First-principles data

We ran DFT (PBEsol) on ordered Mg$_{0.2}$Cd$_{0.2}$Zn$_{0.6}$S in R3m, no. 160 and found that its electron effective mass m* is 0.18 m0.
When Sn2Ge3SeTe4 in Imm2 is calculated with HISS (remark: doubtful: the gap is so narrow that the bands may be inverted), the electron effective mass m* is 0.18 m0.
We ran r²SCAN+D4 on MgGa2O4 in Cmcm and found that its electron effective mass m* is 0.29 m0.
We ran DFT (PBEsol) on MgSc$_2$SnN$_4$ in I-42m, no. 121 and found that its electron effective mass m* is 0.34 m0.
We ran DFT (PBEsol) on PbMg$_3$SeTe$_3$ in Pmm2, no. 25 and found that its electron effective mass m* is 0.46 m0.
When GaAlS$_2$Se in Cm, no. 8 is calculated with mTASK, the electron effective mass m* is 0.44 m0.
We ran rMS-RPBEl on ordered Cd$_{0.5}$Hg$_{0.25}$Zn$_{0.25}$Se in P3m1, no. 156 and found that its electron effective mass m* is 0.04 m0.
We ran TASK on RbMgN$_3$O$_6$ in R3, no. 146 (remark: doubtful) and found that its electron effective mass m* is 4.60 m0.
We ran DFT (r2SCAN) on BaPtSe$_6$ in P-1, no. 2 (remark: doubtful) and found that its electron effective mass m* is 0.51 m0.
When ordered Cd$_{0.5}$Hg$_{0.5}$PbS$_{1.5}$Se$_{0.5}$ in Pm, no. 6 is calculated with DFT (r2SCAN), the electron effective mass m* is 0.49 m0.
We ran MS0 on Bi3Sb3WO12 in R3 and found that its electron effective mass m* is 0.97 m0.
When ScYTl$_2$Te$_3$S in Pm, no. 6 is calculated with DFT (PBEsol) (remark: doubtful), the electron effective mass m* is 0.93 m0.
When CaB$_2$GeO$_6$ in R-3, no. 148 is calculated with DFT (r2SCAN), the electron effective mass m* is 1.31 m0.
When NaBiS$_2$ (sodium bismuth sulfide) in Pm, no. 6 is calculated with AK13 (remark: doubtful), the electron effective mass m* is 0.19 m0.
We ran DFT (r2SCAN) on CdMg$_2$Se$_2$Te in Cmc2$_1$, no. 36 and found that its electron effective mass m* is 0.19 m0.
We ran DFT (PBEsol) on ordered Sn$_{0.75}$Si$_{0.25}$O$_2$ in P3, no. 143 and found that its electron effective mass m* is 0.48 m0.